{"formula": "Si(100)-(2×1), with one OH and one H on each dimer, and every OH on the same side of the row versus amorphous SiO2 with 4.1 OH per nm²", "case": "initial uptake of methoxo(methyl)bis(methylcyclopentadienyl)hafnium with no inhibitor, precursor at 10 Pa", "xc": "transition-state theory on rev-vdW-DF2//r2SCAN+rVV10 (no better than guessing on published processes)", "remark": "this method missed its lab check on sticking probabilities; first steps on ideal surfaces, not a film's selectivity; one patch of a glass that a learned potential made; the reference surface relaxed to a lower form; the slab has a lower form; this approach missed its lab check on selectivity", "log10 of the uptake rate on hydroxylated Si over that on SiO2 at 150 °C": -3.2, "log10 of the uptake rate on hydroxylated Si over that on SiO2 at 250 °C": -3.3, "log10 of the uptake rate on hydroxylated Si over that on SiO2 at 350 °C": -3.0}